PBEsol ΔSCF on r2SCAN+rVV10 geometries run on bare m-HfO2(-111) surface, surface O atom (bonded to 2 Hf, and to Zr of the adsorbate; 0.1 Å above the adsorbate-free surface's top heavy atom) beside intact adsorbed Zr(NMe2)4, coverage 0.76 × 10¹⁴ cm⁻² (remark: its lab check passed, but had no case like this) finished: core-level O 1s binding energy (from the vacuum level of the adsorbate-free surface, calibrated to one measured line) = 534.96 eV, core-level O 1s binding-energy shift (relative to the substrate's own line) = -0.70 eV
r2SCAN ΔSCF on r2SCAN+rVV10 geometries run on unpassivated Si(111) surface in the 2×2 adatom–rest-atom structure, O atom (bonded to H and C, and to Si of the surface) of intact adsorbed EtOH, coverage 0.65 × 10¹⁴ cm⁻² (remark: the real surface's full reconstruction is left out) finished: core-level O 1s binding energy (from the vacuum level of the adsorbate-free surface, calibrated to one measured line) = 539.57 eV
r2SCAN ΔSCF on r2SCAN+rVV10 geometries run on bare (110)-oriented tantalum surface, O atom (in C5MoO5; bonded to C; one of 2 alike) of the adsorbed product of the step Mo(CO)6 → Mo(CO)5* + CO*, coverage 0.81 × 10¹⁴ cm⁻² (remark: its lab check passed, but had no case like this; the product may have lower forms; a charge-transfer final state, so the main line may lie higher) finished: core-level O 1s binding energy (from the Fermi level, calibrated to one measured line) = 532.32 eV
PBEsol ΔSCF on r2SCAN+rVV10 geometries run on Ge(100)-(2×1) with one OH and one H coadsorbed on each dimer in a non-alternating arrangement along the row, surface O atom (bonded to Ge, and to Sn of the adsorbate; level with the adsorbate-free surface's top heavy atom) beside the adsorbed product of the step O-H* + Sn(NMe2)4 → O-Sn(NMe2)3* + HNMe2, coverage 0.78 × 10¹⁴ cm⁻² (remark: its lab check passed, but had no case like this; the product may have lower forms) finished: core-level O 1s binding energy (from the vacuum level of the adsorbate-free surface, calibrated to one measured line) = 534.98 eV
r2SCAN ΔSCF on r2SCAN+rVV10 geometries run on clean wurtzite ZnO(10-10), O atom (in ClMoO2; bonded to Mo, and to Zn of the surface) of reacted MoO2Cl2 (split into ClMoO2 (on O and Zn) and Cl (on Zn)), coverage 0.75 × 10¹⁴ cm⁻² (remark: its lab check passed, but had no case like this; other products may be lower) finished: core-level O 1s binding energy (from the vacuum level of the adsorbate-free surface, calibrated to one measured line) = 535.55 eV, core-level O 1s binding-energy shift (relative to the substrate's own line) = 0.08 eV, initial-state part of the O 1s shift (relative to the substrate's own line) = 0.15 eV, final-state (screening) part of the O 1s shift (relative to the substrate's own line) = -0.07 eV
HSE06 ΔSCF on r2SCAN+rVV10 geometries run on clean α-Al2O3(0001), surface O atom (bonded to 2 Al, and to Si of the adsorbate; 0.1 Å above the adsorbate-free surface's top heavy atom) beside reacted SiMe2Cl2 (split into C2H6ClSi (on O) and Cl (on Al)), coverage 0.73 × 10¹⁴ cm⁻² (remark: its lab check passed, but had no case like this; other products may be lower) finished: core-level O 1s binding energy (from the vacuum level of the adsorbate-free surface, calibrated to one measured line) = 536.89 eV, core-level O 1s binding-energy shift (relative to the substrate's own line) = 1.66 eV
PBEsol ΔSCF on r2SCAN+rVV10 geometries run on hydroxylated monoclinic ZrO2(-111), with 4.5 bridging OH per nm², surface O atom (bonded to H and Zr, and to Mo of the adsorbate; 0.2 Å above the adsorbate-free surface's top heavy atom) beside intact adsorbed MoOCl4, coverage 0.75 per nm² (remark: its lab check passed, but had no case like this; a bond of the surface opens) finished: core-level O 1s binding energy (from the vacuum level of the adsorbate-free surface, calibrated to one measured line) = 536.44 eV, core-level O 1s binding-energy shift (relative to the substrate's own line) = 1.61 eV
PBEsol ΔSCF on r2SCAN+rVV10 geometries run on bare Al(111), O atom (bonded to C and Si, and to Al of the surface) of intact adsorbed Si(OEt)4, coverage 0.91 per nm² (remark: its lab check passed, but had no case like this) finished: core-level O 1s binding energy (from the Fermi level, calibrated to one measured line) = 533.58 eV
PBEsol ΔSCF on r2SCAN+rVV10 geometries run on clean diamond(100)-(2×1) surface with symmetric dimers, O atom (in CH3O; bonded to C, and to C of the surface) of reacted MeOH (split into CH3O (on C) and H (on C)), coverage 0.99 × 10¹⁴ cm⁻² (remark: other products may be lower) finished: core-level O 1s binding energy (from the vacuum level of the adsorbate-free surface, calibrated to one measured line) = 538.20 eV
PBEsol ΔSCF on r2SCAN+rVV10 geometries run on fluorinated anatase TiO2(101), with 5.2 terminal F and 5.2 bridging F per nm², O atom (bonded to C, and to Ti of the surface) of intact adsorbed acetylacetone (enol), coverage 0.86 per nm² (remark: its lab check passed, but had no case like this; a bond of the surface opens) finished: core-level O 1s binding energy (from the vacuum level of the adsorbate-free surface, calibrated to one measured line) = 538.51 eV, core-level O 1s binding-energy shift (relative to the substrate's own line) = 1.25 eV
r2SCAN ΔSCF on r2SCAN+rVV10 geometries run on bare MgO (100) substrate, surface O atom (bonded to 5 Mg, and to B of the adsorbate; 0.2 Å above the adsorbate-free surface's top heavy atom) beside intact adsorbed BF3, coverage 0.71 × 10¹⁴ cm⁻² (remark: its lab check passed, but had no case like this) finished: core-level O 1s binding energy (from the vacuum level of the adsorbate-free surface, calibrated to one measured line) = 535.88 eV, core-level O 1s binding-energy shift (relative to the substrate's own line) = 2.01 eV, initial-state part of the O 1s shift (relative to the substrate's own line) = 1.51 eV, final-state (screening) part of the O 1s shift (relative to the substrate's own line) = 0.50 eV
LAK ΔSCF on r2SCAN geometries run on sandwich of non-crystalline HfO2 between TaN(001) slabs (oxygen content raised by 4.8 atoms per nm²), O atom (bonded to 1 Hf at 1.98 Å and 3 Ta at 2.06 to 2.49 Å; 1.1 Å from the defect's centre; 1.2 Å outside the electrode's outer plane) at an N vacancy (0.3 Å outside the electrode's outer plane) in a stack (remark: atoms' shifts narrowly missed their lab check; one small model of the interface; the stack has a lower, rebuilt form; includes a wider rearrangement of the stack; atoms move off their sites; the oxide's binding energies are probably too high) finished: core-level O 1s binding energy (from the Fermi level, calibrated to one measured line) = 531.27 eV